{"formula": "tetragonal BaGaAlS4", "sg": "#125", "xc": "r2SCAN+rVV10 and r2SCAN", "frequency ω of the strongest infrared-active mode [cm^-1]": 332, "IR intensity of the most intense mode [km/mol]": 750, "IR intensity summed over all modes [km/mol]": 2333, "wavenumber of the highest-lying longitudinal polar phonon [cm^-1]": 501}
{"formula": "KIO4", "sg": "I41/a", "xc": "DFT-r2SCAN", "frequency ω of the strongest infrared-active mode [cm^-1]": 851, "IR intensity of the most intense mode [km/mol]": 583, "IR intensity summed over all modes [km/mol]": 1512, "wavenumber of the highest-lying longitudinal polar phonon [cm^-1]": 884}
{"formula": "rhombohedral tricobalt tellurate (Co3TeO6)", "sg": "#146", "xc": "r2SCAN+U and HSE06", "frequency ω of the strongest infrared-active mode [cm^-1]": 430, "IR intensity of the most intense mode [km/mol]": 1788, "IR intensity summed over all modes [km/mol]": 6002, "wavenumber of the highest-lying longitudinal polar phonon [cm^-1]": 703}
{"formula": "monoclinic GaPSe4", "sg": "#14", "xc": "r2SCAN+rVV10 and r2SCAN", "frequency ω of the strongest infrared-active mode [cm^-1]": 408, "IR intensity of the most intense mode [km/mol]": 186, "IR intensity summed over all modes [km/mol]": 990, "wavenumber of the highest-lying longitudinal polar phonon [cm^-1]": 475}
{"formula": "aluminium cyclohexaphosphate (aluminum metaphosphate)", "xc": "DFT-r2SCAN", "frequency ω of the strongest infrared-active mode [cm^-1]": 966, "IR intensity of the most intense mode [km/mol]": 1490, "IR intensity summed over all modes [km/mol]": 9956, "wavenumber of the highest-lying longitudinal polar phonon [cm^-1]": 1366}
{"formula": "orthorhombic Mg14ZnNiO16", "sg": "#47", "xc": "r2SCAN+U and HSE06", "frequency ω of the strongest infrared-active mode [cm^-1]": 393, "IR intensity of the most intense mode [km/mol]": 5250, "IR intensity summed over all modes [km/mol]": 19076, "wavenumber of the highest-lying longitudinal polar phonon [cm^-1]": 709}
{"formula": "monoclinic InTeBr", "sg": "#14", "xc": "r2SCAN+rVV10 and r2SCAN", "frequency ω of the strongest infrared-active mode [cm^-1]": 154, "IR intensity of the most intense mode [km/mol]": 85.8, "IR intensity summed over all modes [km/mol]": 304, "wavenumber of the highest-lying longitudinal polar phonon [cm^-1]": 224}
{"formula": "rhombohedral CdAlSbTe", "sg": "#160", "xc": "r2SCAN+rVV10 and r2SCAN", "frequency ω of the strongest infrared-active mode [cm^-1]": 305, "IR intensity of the most intense mode [km/mol]": 373, "IR intensity summed over all modes [km/mol]": 790, "wavenumber of the highest-lying longitudinal polar phonon [cm^-1]": 321}
{"formula": "antifluorite potassium selenide", "xc": "r2SCAN+rVV10 and r2SCAN", "frequency ω of the strongest infrared-active mode [cm^-1]": 130, "IR intensity of the most intense mode [km/mol]": 267, "IR intensity summed over all modes [km/mol]": 267, "wavenumber of the highest-lying longitudinal polar phonon [cm^-1]": 173}
{"formula": "B2SeS2", "sg": "I41md", "xc": "DFT-r2SCAN", "frequency ω of the strongest infrared-active mode [cm^-1]": 574, "IR intensity of the most intense mode [km/mol]": 1016, "IR intensity summed over all modes [km/mol]": 1556, "wavenumber of the highest-lying longitudinal polar phonon [cm^-1]": 828}
{"formula": "orthorhombic MgH4C4O6", "sg": "#23", "xc": "DFT-r2SCAN", "frequency ω of the strongest infrared-active mode [cm^-1]": 3529, "IR intensity of the most intense mode [km/mol]": 1927, "IR intensity summed over all modes [km/mol]": 7145, "wavenumber of the highest-lying longitudinal polar phonon [cm^-1]": 3570}
{"formula": "BaCaMgSbP", "sg": "Cmc21", "xc": "r2SCAN+rVV10 and r2SCAN", "frequency ω of the strongest infrared-active mode [cm^-1]": 300, "IR intensity of the most intense mode [km/mol]": 413, "IR intensity summed over all modes [km/mol]": 2071, "wavenumber of the highest-lying longitudinal polar phonon [cm^-1]": 332}
{"formula": "BiO(NO3)", "sg": "Aem2", "xc": "r2SCAN+rVV10 and r2SCAN", "frequency ω of the strongest infrared-active mode [cm^-1]": 1576, "IR intensity of the most intense mode [km/mol]": 1174, "IR intensity summed over all modes [km/mol]": 4811, "wavenumber of the highest-lying longitudinal polar phonon [cm^-1]": 1641}
{"formula": "orthorhombic ScAlN2", "sg": "#26", "xc": "DFT-r2SCAN", "frequency ω of the strongest infrared-active mode [cm^-1]": 596, "IR intensity of the most intense mode [km/mol]": 1117, "IR intensity summed over all modes [km/mol]": 5027, "wavenumber of the highest-lying longitudinal polar phonon [cm^-1]": 862}
{"formula": "orthorhombic Ca2AgGaF8", "sg": "#65", "xc": "DFT-r2SCAN", "frequency ω of the strongest infrared-active mode [cm^-1]": 318, "IR intensity of the most intense mode [km/mol]": 585, "IR intensity summed over all modes [km/mol]": 3026, "wavenumber of the highest-lying longitudinal polar phonon [cm^-1]": 573}
{"formula": "triclinic MnSb3(PO4)6", "sg": "#1", "xc": "r2SCAN+U and HSE06", "frequency ω of the strongest infrared-active mode [cm^-1]": 1017, "IR intensity of the most intense mode [km/mol]": 3104, "IR intensity summed over all modes [km/mol]": 30980, "wavenumber of the highest-lying longitudinal polar phonon [cm^-1]": 1282}
{"formula": "triclinic GeAs2O7", "sg": "#2", "xc": "DFT-r2SCAN", "frequency ω of the strongest infrared-active mode [cm^-1]": 851, "IR intensity of the most intense mode [km/mol]": 1053, "IR intensity summed over all modes [km/mol]": 6545, "wavenumber of the highest-lying longitudinal polar phonon [cm^-1]": 983}
{"formula": "orthorhombic PbFeO(BO3)", "sg": "#62", "xc": "r2SCAN+U and HSE06", "frequency ω of the strongest infrared-active mode [cm^-1]": 1210, "IR intensity of the most intense mode [km/mol]": 1900, "IR intensity summed over all modes [km/mol]": 7372, "wavenumber of the highest-lying longitudinal polar phonon [cm^-1]": 1310}
{"formula": "RbHSO4", "sg": "P21/c", "xc": "DFT-r2SCAN", "frequency ω of the strongest infrared-active mode [cm^-1]": 2906, "IR intensity of the most intense mode [km/mol]": 2036, "IR intensity summed over all modes [km/mol]": 5674, "wavenumber of the highest-lying longitudinal polar phonon [cm^-1]": 3021}
{"formula": "tetragonal MgZnTe2", "sg": "#122", "xc": "r2SCAN+rVV10 and r2SCAN", "frequency ω of the strongest infrared-active mode [cm^-1]": 256, "IR intensity of the most intense mode [km/mol]": 351, "IR intensity summed over all modes [km/mol]": 808, "wavenumber of the highest-lying longitudinal polar phonon [cm^-1]": 282}
{"formula": "MgGeO3", "sg": "P21/m", "xc": "r2SCAN+rVV10 and r2SCAN", "frequency ω of the strongest infrared-active mode [cm^-1]": 501, "IR intensity of the most intense mode [km/mol]": 536, "IR intensity summed over all modes [km/mol]": 2754, "wavenumber of the highest-lying longitudinal polar phonon [cm^-1]": 931}
{"formula": "monoclinic Co2(AsO4)Cl", "sg": "#11", "xc": "r2SCAN+U and HSE06", "frequency ω of the strongest infrared-active mode [cm^-1]": 784, "IR intensity of the most intense mode [km/mol]": 758, "IR intensity summed over all modes [km/mol]": 4125, "wavenumber of the highest-lying longitudinal polar phonon [cm^-1]": 986}
{"formula": "Mg2In2Se5", "sg": "P-3m1", "xc": "r2SCAN+rVV10 and r2SCAN", "frequency ω of the strongest infrared-active mode [cm^-1]": 212, "IR intensity of the most intense mode [km/mol]": 1180, "IR intensity summed over all modes [km/mol]": 2476, "wavenumber of the highest-lying longitudinal polar phonon [cm^-1]": 292}
{"formula": "hexagonal Ca5P3H", "sg": "#193", "xc": "DFT-r2SCAN", "frequency ω of the strongest infrared-active mode [cm^-1]": 701, "IR intensity of the most intense mode [km/mol]": 2707, "IR intensity summed over all modes [km/mol]": 9176, "wavenumber of the highest-lying longitudinal polar phonon [cm^-1]": 738}
{"formula": "rhombohedral nickel orthotellurate (Ni3TeO6)", "sg": "#146", "xc": "r2SCAN+U and HSE06", "frequency ω of the strongest infrared-active mode [cm^-1]": 446, "IR intensity of the most intense mode [km/mol]": 1513, "IR intensity summed over all modes [km/mol]": 5597, "wavenumber of the highest-lying longitudinal polar phonon [cm^-1]": 707}
{"formula": "Sr3GeO5", "sg": "P4/ncc", "xc": "DFT-r2SCAN", "frequency ω of the strongest infrared-active mode [cm^-1]": 255, "IR intensity of the most intense mode [km/mol]": 841, "IR intensity summed over all modes [km/mol]": 5032, "wavenumber of the highest-lying longitudinal polar phonon [cm^-1]": 805}
{"formula": "Ba3AlHO4", "sg": "Pnma", "xc": "DFT-r2SCAN", "frequency ω of the strongest infrared-active mode [cm^-1]": 591, "IR intensity of the most intense mode [km/mol]": 1152, "IR intensity summed over all modes [km/mol]": 8071, "wavenumber of the highest-lying longitudinal polar phonon [cm^-1]": 837}
{"formula": "Ni2FeO2(BO3) ludwigite", "xc": "r2SCAN+U and HSE06", "frequency ω of the strongest infrared-active mode [cm^-1]": 1220, "IR intensity of the most intense mode [km/mol]": 1495, "IR intensity summed over all modes [km/mol]": 7236, "wavenumber of the highest-lying longitudinal polar phonon [cm^-1]": 1338}
{"formula": "trigonal In3SeF7", "sg": "#156", "xc": "r2SCAN+rVV10 and r2SCAN", "frequency ω of the strongest infrared-active mode [cm^-1]": 459, "IR intensity of the most intense mode [km/mol]": 1007, "IR intensity summed over all modes [km/mol]": 2338, "wavenumber of the highest-lying longitudinal polar phonon [cm^-1]": 519}
{"formula": "tetragonal Li2TaNbO6", "sg": "#99", "xc": "DFT-r2SCAN", "frequency ω of the strongest infrared-active mode [cm^-1]": 595, "IR intensity of the most intense mode [km/mol]": 5408, "IR intensity summed over all modes [km/mol]": 15445, "wavenumber of the highest-lying longitudinal polar phonon [cm^-1]": 938}
{"formula": "ZnBeSe2", "sg": "Pmn21", "xc": "DFT-r2SCAN", "frequency ω of the strongest infrared-active mode [cm^-1]": 429, "IR intensity of the most intense mode [km/mol]": 392, "IR intensity summed over all modes [km/mol]": 1401, "wavenumber of the highest-lying longitudinal polar phonon [cm^-1]": 538}
{"formula": "orthorhombic Cu2SiS3", "sg": "#44", "xc": "DFT-r2SCAN", "frequency ω of the strongest infrared-active mode [cm^-1]": 314, "IR intensity of the most intense mode [km/mol]": 747, "IR intensity summed over all modes [km/mol]": 1818, "wavenumber of the highest-lying longitudinal polar phonon [cm^-1]": 588}